Simulation summary

| crystal | symmetry | theory | remark | result |
|---|---|---|---|---|
| L21 TaCo₂Al | - | DFT-HSE06 | doubtful | spin polarisation near the Fermi level 54.28 % |
| CuBSSe | Cc, #9 | DFT-PBEsol | - | volume 15.1 Å³/atom |